DFT results

crystal & case & theory & remark & result \\
\hline
the gas-phase dissociative ionization e⁻ + TiF2(OH) → TiF2 + OH⁺ + 2 e⁻ & - & B2GP-PLYP-D3(BJ)//ωB97X-D3(BJ) & not checked against measurements & thermochemical threshold E$_{th}$(0 K) 18.11 eV \\
bare Si(100) p(2×2) surface with tilted dimers & C atom (bonded to 2 H and 2 C) of intact adsorbed EtCOOH, adsorbate coverage of 0.85 per nm² & PBEsol ΔSCF on r2SCAN+rVV10 geometries & not checked against measurements & core-level C 1s binding-energy shift (relative to C bonded to 2 H and 2 C in gaseous EtCOOH) -1.94 eV \\
amorphous HfO$_{2}$ with 6.7 OH/nm² & trimethylamine adsorbed, 1.19 nm² supercell, gas pressure 10 Pa & transition-state theory on rev-vdW-DF2//r2SCAN+rVV10 & not checked against measurements; one patch of a glass that a learned potential made & log10 of the fractional coverage of physisorbed or chemisorbed intact molecules in equilibrium with the gas at 250 °C, not counting reactions -4.5 \\
O⁻ + AsF$_{3}$⁺ ion-pair channel of gas-phase AsOF$_{3}$ under electron impact & - & B2GP-PLYP-D3(BJ)//ωB97X-D3(BJ) & not checked against measurements & thermochemical threshold E$_{th}$(0 K) 13.66 eV \\
the gas-phase dissociative ionization e⁻ + ClO2 → ClO⁺ + O + 2 e⁻ & - & CCSD(T)//ωB97X-D3(BJ) & not checked against measurements & thermochemical threshold E$_{th}$(0 K) 13.22 eV \\
low-density non-crystalline InGaZnO$_{4}$ (mass density 5.24 g/cm³) & O atom (bonded to 3 In and 1 Ga; 3.23 Å from the defect) at an O vacancy holding one H (charge -1; as H on metal; the missing O was bonded to 2 Ga and 1 Zn; nearest metals Zn at 1.5 Å, Ga at 1.7 Å, Ga at 2.1 Å, In at 3.3 Å and In at 3.8 Å) & r²SCAN & such values missed their lab check; a learned potential made the glass; metals trap two of the electrons, and in HSE06 such forms are almost never as stable as charge +1 & ¹⁷O NMR quadrupolar coupling parameter C_Q 2.07 MHz; asymmetry η$_{Q}$ of the quadrupole coupling tensor 0.56 \\
amorphous gallium-zinc oxide (2:1 Ga:Zn) & Ga atom (bonded to 5 O; 2.89 Å from the defect) at interstitial H (charge -1; as H on metal; nearest metals Ga at 1.6 Å, Ga at 2.1 Å, Ga at 2.9 Å, Zn at 3.1 Å and Zn at 3.2 Å) & r²SCAN & such values missed their lab check; a learned potential made the glass; usually not the lowest form at this charge; includes a lasting rearrangement of the glass & ⁷¹Ga C_Q -23.8 MHz; asymmetry η$_{Q}$ of the quadrupole coupling tensor 0.04 \\
Al vacancy on the Ca-terminated (111) surface of C15 Al$_{2}$Ca & top atoms rearranged into the most stable geometry found in the bulk-terminated surface cell & RPBE + transition-state theory with r2SCAN vibrations & the same calculation in r2SCAN missed its lab check on pure metals' adatoms; this form of the face wouldn't be stable in equilibrium & log10 of the single-defect diffusivity in cm² s⁻¹ at 300 °C -18.5; log₁₀ δD (surface mass transport, cm³/s, 100 °C, stoichiometric) -52.3; log₁₀ δD (surface mass transport, cm³/s, 300 °C, stoichiometric) -36.2; log₁₀ δD (surface mass transport, cm³/s, 400 °C, stoichiometric) -31.7 \\